Formula & System & Method & Remark & Thermodynamic threshold energy at 0 K [eV] \\
\hline
gas-phase ion-pair formation e⁻ + Me2S2 → SMe⁺ (rearranged) + SMe⁻ + e⁻ & parent molecule: dimethyl disulfide & r²SCAN-D4//ωB97X-D3(BJ) & not checked against measurements & 8.92 \\
gas-phase dissociative ionization e⁻ + InBr3(SMe2) → InBr2(SMe2) + Br⁺ + 2 e⁻ & - & CCSD(T)//ωB97X-D3(BJ) & not checked against measurements & 15.10 \\
the gas-phase dissociative ionization e⁻ + SiF2(SMe) → SiF2 + SMe⁺ (rearranged) + 2 e⁻ & - & r²SCAN-D4//ωB97X-D3(BJ) & not checked against measurements & 9.90 \\
gas-phase ion-pair formation e⁻ + Co(EtCp)F → Co(EtCp)⁺ + F⁻ + e⁻ & - & r²SCAN-D4//ωB97X-D3(BJ) & not checked against measurements & 8.64 \\
dissociative electron ionisation of an isolated Cr(CO)$_5$(NH$_3$) molecule into Cr(CO)$_4$(NH$_3$)⁺, neutral CO and 2 outgoing electrons & - & B2GP-PLYP-D3(BJ)//ωB97X-D3(BJ) & not checked against measurements; the double hybrid and the other functionals disagree; a ground state's spin is unsure; spin-contaminated & 10.01 \\
gas-phase ion-pair formation e⁻ + RuH(hfac)(CO)2 → Ru(hfac)(CO)2⁺ + H⁻ + e⁻ & hfac: hexafluoroacetylacetonato & ωB97M-V//ωB97X-D3(BJ) & not checked against measurements & 10.39 \\
gas-phase dissociative ionization e⁻ + AsH(OiPr)2 → As(OiPr)2⁺ + H + 2 e⁻ & - & ωB97M-V//ωB97X-D3(BJ) & not checked against measurements & 9.46 \\
gas-phase dissociative ionization e⁻ + HfCl3(NMe2) → HfCl3 + NMe2⁺ (rearranged) + 2 e⁻ & - & B2GP-PLYP-D3(BJ)//ωB97X-D3(BJ) & not checked against measurements & 10.06 \\
the gas-phase dissociative ionization e⁻ + CuCl(PMe3) → Cu(PMe3)⁺ + Cl + 2 e⁻ & - & CCSD(T)//ωB97X-D3(BJ) & not checked against measurements & 10.37 \\
gas-phase dissociative electron attachment e⁻ + LaH(iPr)2 → La(iPr)2 + H⁻ & - & CCSD(T)//ωB97X-D3(BJ) & not checked against measurements & 2.21 \\
gas-phase dissociative electron attachment e⁻ + MgCl(OtBu) → MgCl⁻ + OtBu & - & CCSD(T)//ωB97X-D3(BJ) & not checked against measurements & 2.71 \\
gas-phase dissociative electron attachment e⁻ + Y(iPr-fmd)3 → Y(iPr-fmd)2 + iPr-fmd⁻ & iPr-fmd: N,N'-diisopropylformamidinato & PBE0-D3(BJ)//ωB97X-D3(BJ) & not checked against measurements & 3.25 \\
gas-phase ion-pair formation e⁻ + CrO2(NMe2)2 → CrO2(NMe2)⁻ + NMe2⁺ (rearranged) + e⁻ & - & B2GP-PLYP-D3(BJ)//ωB97X-D3(BJ) & not checked against measurements; the double hybrid and the other functionals disagree & 7.93 \\
the gas-phase dissociative electron attachment e⁻ + AsMe2(OtBu) → AsMe2⁻ + OtBu & - & CCSD(T)//ωB97X-D3(BJ) & not checked against measurements & 2.53 \\
gas-phase ion-pair formation e⁻ + RuH(iPr-amd)(CO)2 → RuH(iPr-amd)(CO)⁻ + CO⁺ + e⁻ & iPr-amd: N,N'-diisopropylacetamidinato & B2GP-PLYP-D3(BJ)//ωB97X-D3(BJ) & not checked against measurements & 14.94 \\
gas-phase dissociative ionization e⁻ + NbF5(NHMe2) → NbF5⁺ + HNMe2 + 2 e⁻ & - & r²SCAN-D4//ωB97X-D3(BJ) & not checked against measurements & 14.55 \\
gas-phase dissociative ionization e⁻ + Nb(iPr)Cl4 → Nb(iPr)Cl3⁺ + Cl + 2 e⁻ & - & B2GP-PLYP-D3(BJ)//ωB97X-D3(BJ) & not checked against measurements & 10.25 \\
gas-phase dissociative ionization e⁻ + GaMe2(iPr-amd) → GaMe(iPr-amd)⁺ + CH3 + 2 e⁻ & iPr-amd: N,N'-diisopropylacetamidinato & B2GP-PLYP-D3(BJ)//ωB97X-D3(BJ) & not checked against measurements & 8.24 \\
gas-phase dissociative electron attachment e⁻ + HiPr-fmd → CH3CHNHCHNCH(CH3)2 + CH3⁻ & parent molecule: N,N'-diisopropylformamidine & CCSD(T)//ωB97X-D3(BJ) & not checked against measurements & 3.45 \\
the gas-phase dissociative electron attachment e⁻ + MoCpMe(CO) → MoCp(CO) + CH3⁻ & - & CCSD(T)//ωB97X-D3(BJ) & not checked against measurements; some of this molecule's thresholds have a large triples correction; a ground state's spin is unsure & 2.35 \\
gas-phase ion-pair formation e⁻ + BMe2(CH2SiMe3) → BMe2⁺ + CH2SiMe3⁻ + e⁻ & - & CCSD(T)//ωB97X-D3(BJ) & not checked against measurements & 9.66 \\
gas-phase ion-pair formation e⁻ + LaEt3 → LaEt2⁺ + C2H5⁻ + e⁻ & - & r²SCAN-D4//ωB97X-D3(BJ) & not checked against measurements & 7.56 \\
LaCl$_3$⁺ + THF + 2 e⁻ channel of gas-phase electron-impact ionization of LaCl$_3$(thf) & thf: tetrahydrofuran & r²SCAN-D4//ωB97X-D3(BJ) & not checked against measurements & 11.18 \\
gas-phase ion-pair formation e⁻ + BCl2(StBu) → BCl2⁻ + StBu⁺ (rearranged) + e⁻ & - & CCSD(T)//ωB97X-D3(BJ) & not checked against measurements & 9.43 \\